{"formula": "Ge₆SiC", "sg": "P1, No. 1", "case": "neutral C vacancy (VC), supercell size: 32 atoms, reference: pure elements", "xc": "PBEsol", "energy of formation [eV]": -1.59}
{"formula": "Pb₇Se₃Te₄", "sg": "P1, No. 1", "case": "neutral Te vacancy (VTe) (site 3 of 4), supercell size: 42 atoms, reference: pure elements", "xc": "LDA", "remark": "doubtful: it includes the strain energy of another functional's geometry", "energy of formation [eV]": 2.49}
{"formula": "CaCuAs (calcium copper arsenide)", "sg": "P6̄m2, No. 187", "case": "neutral As vacancy (VAs), supercell size: 24 atoms, reference: pure elements", "xc": "HSE06", "remark": "doubtful: it includes the strain energy of another functional's geometry", "energy of formation [eV]": 3.55}
{"formula": "WCo₂Ni intermetallic", "sg": "I4̄m2, No. 119", "case": "neutral Ni-on-Co antisite defect (NiCo) (site 2 of 2), supercell size: 36 atoms, reference: pure elements", "xc": "r²SCAN", "energy of formation [eV]": -0.08}
{"formula": "CaPS3", "sg": "R-3", "case": "neutral Ca interstitial, 40-atom cell, from the pure elements", "xc": "LDA", "remark": "doubtful: it includes the strain energy of another functional's geometry", "energy of formation [eV]": -1.60}
{"formula": "Ni₂AuSn₄ intermetallic", "sg": "R3̄m, No. 166", "case": "neutral Sn-on-Ni antisite defect (SnNi), supercell size: 28 atoms, reference: pure elements", "xc": "r²SCAN", "energy of formation [eV]": 2.51}
{"formula": "HfSn₄S₉Se", "case": "neutral S vacancy (VS) (site 9 of 9) in a sheet, supercell size: 30 atoms, reference: pure elements", "xc": "optB88-vdW", "remark": "doubtful: it includes the strain energy of another functional's geometry", "energy of formation [eV]": 1.56}
{"formula": "In4GaAl3N8", "sg": "Pm", "case": "neutral Al interstitial, 32-atom cell, from the pure elements", "xc": "PBEsol", "energy of formation [eV]": 3.45}
{"formula": "InGaAl₂N₄ (indium gallium aluminum nitride)", "sg": "I4̄2m, No. 121", "case": "neutral In-on-Al antisite defect (InAl), supercell size: 40 atoms, reference: pure elements", "xc": "LDA", "remark": "doubtful: it includes the strain energy of another functional's geometry", "energy of formation [eV]": 3.13}
{"formula": "ZrTe₃ (zirconium tritelluride)", "case": "neutral Te vacancy (VTe) (next to 4 Zr) in a sheet, in the tellurium-rich limit, using a cell of 32 atoms", "xc": "HSE06", "remark": "doubtful: it includes the strain energy of another functional's geometry", "energy of formation [eV]": 1.74}
{"formula": "Hf₅CuZn₄ intermetallic", "sg": "P4/mmm, No. 123", "case": "neutral Zn vacancy (VZn) (site 2 of 2), supercell size: 40 atoms, reference: pure elements", "xc": "PBEsol", "energy of formation [eV]": 1.75}
{"formula": "Hf₂V₃Rh intermetallic", "sg": "R3̄m, No. 166", "case": "neutral Rh-on-Hf antisite defect (Rh_Hf), supercell size: 24 atoms, reference: pure elements", "xc": "PET-OMat-S (machine-learned potential)", "energy of formation [eV]": 0.31}
{"formula": "Zr₃SSe₄Te", "sg": "P3m1, No. 156", "case": "neutral Se-on-Te antisite defect (SeTe), supercell size: 36 atoms, reference: pure elements", "xc": "MS0", "remark": "doubtful: it includes the strain energy of another functional's geometry", "energy of formation [eV]": -0.76}
{"formula": "Ag₇Al intermetallic", "sg": "Fm3̄m, No. 225", "case": "neutral Al vacancy (VAl), in the aluminum-rich limit, using a cell of 32 atoms", "xc": "HSE06", "remark": "doubtful: it includes the strain energy of another functional's geometry", "energy of formation [eV]": 1.25}
{"formula": "Sr2CoCuP2", "sg": "P-6m2", "case": "neutral Sr vacancy, 24-atom cell, from the pure elements", "xc": "PBEsol", "remark": "doubtful", "energy of formation [eV]": 3.46}
{"formula": "Sc₂IrPtIn₄ intermetallic", "sg": "Amm2, No. 38", "case": "neutral In vacancy (VIn) (12-fold site), supercell size: 24 atoms, reference: pure elements", "xc": "LDA", "remark": "doubtful: it includes the strain energy of another functional's geometry", "energy of formation [eV]": 2.27}
{"formula": "Mg3Cd2HgTe6", "sg": "P3m1", "case": "neutral Cd-on-Hg antisite, 48-atom cell, from the pure elements", "xc": "AM05", "remark": "doubtful: it includes the strain energy of another functional's geometry", "energy of formation [eV]": -0.48}
{"formula": "ordered Ge₀.₅Si₀.₅O₂", "sg": "P4̄2₁m, No. 113", "case": "neutral Ge vacancy (VGe), supercell size: 24 atoms, reference: pure elements", "xc": "MACE-MPA-0 (machine-learned potential)", "energy of formation [eV]": 10.45}
{"formula": "Zr4SnS8", "sg": "R-3m", "case": "neutral Zr interstitial, 26-atom cell, from the pure elements", "xc": "optB88-vdW", "remark": "doubtful: it includes the strain energy of another functional's geometry", "energy of formation [eV]": -0.95}
{"formula": "CoSn₈ intermetallic", "sg": "P31m, No. 157", "case": "neutral interstitial Sn (Snᵢ), in the cobalt-rich limit, using a cell of 27 atoms", "xc": "LDA", "remark": "doubtful: it includes the strain energy of another functional's geometry", "energy of formation [eV]": -0.14}
{"formula": "Ba2AuIn4Ge3", "sg": "P-4m2", "case": "neutral In-on-Ba antisite, 30-atom cell, from the pure elements", "xc": "r2SCAN+SOC", "remark": "doubtful: it includes the strain energy of another functional's geometry", "energy of formation [eV]": 2.64}
{"formula": "Ta₇Mo intermetallic", "sg": "P2/m, No. 10", "case": "neutral Ta-on-Mo antisite defect (TaMo), in the tantalum-rich limit, using a cell of 32 atoms", "xc": "PET-MAD-S 1.6 (machine-learned potential)", "energy of formation [eV]": -0.16}
{"formula": "Na2ZrF6", "sg": "P-31m", "case": "neutral O interstitial, 27-atom cell, from the pure elements", "xc": "PBEsol", "energy of formation [eV]": 2.65}
{"formula": "TaPtTe₅ (tantalum platinum telluride)", "sg": "P2₁/m, No. 11", "case": "neutral interstitial Ta (Taᵢ), supercell size: 28 atoms, reference: pure elements", "xc": "BEEF-vdW", "remark": "doubtful: it includes the strain energy of another functional's geometry", "energy of formation [eV]": 2.49}
{"formula": "Mo₅RuIrAl intermetallic", "sg": "Pmm2, No. 25", "case": "neutral Ru-on-Ir antisite defect (RuIr), supercell size: 32 atoms, reference: pure elements", "xc": "rev-vdW-DF2", "remark": "doubtful: it includes the strain energy of another functional's geometry", "energy of formation [eV]": 0.58}
{"formula": "Ca₂PtAu intermetallic", "sg": "Fm3̄m, No. 225", "case": "neutral Au-on-Pt antisite defect (AuPt), supercell size: 32 atoms, reference: pure elements", "xc": "HSE06", "remark": "doubtful: it includes the strain energy of another functional's geometry", "energy of formation [eV]": 0.50}
{"formula": "wurtzite cadmium telluride", "sg": "P6₃mc, No. 186", "case": "neutral Te-on-Cd antisite defect (TeCd), in the tellurium-rich limit, using a cell of 36 atoms", "xc": "r²SCAN", "energy of formation [eV]": 1.51}
{"formula": "Ga7P3As2Sb2", "sg": "P1", "case": "neutral Sb vacancy (site 1 of 2), 28-atom cell, from the pure elements", "xc": "r²SCAN", "energy of formation [eV]": 3.08}
{"formula": "AuBi₂Te (gold bismuth telluride)", "sg": "R3̄m, No. 166", "case": "neutral Au-on-Bi antisite defect (AuBi), supercell size: 28 atoms, reference: pure elements", "xc": "N12", "remark": "doubtful: it includes the strain energy of another functional's geometry", "energy of formation [eV]": 0.31}
{"formula": "Zr₃InCN", "sg": "P3̄m1, No. 164", "case": "neutral N vacancy (VN), supercell size: 36 atoms, reference: pure elements", "xc": "HSE06", "remark": "doubtful: it includes the strain energy of another functional's geometry", "energy of formation [eV]": 3.37}
{"formula": "Pt₂PdNi₉ intermetallic", "sg": "P4/mmm, No. 123", "case": "neutral Ni vacancy (VNi) (site 3 of 4), supercell size: 48 atoms, reference: pure elements", "xc": "PBEsol", "energy of formation [eV]": 1.48}
{"formula": "Ga6PAs4Sb", "sg": "Cm", "case": "neutral As-on-Ga antisite (site 6 of 6), 36-atom cell, from the pure elements", "xc": "PBEsol", "energy of formation [eV]": 1.85}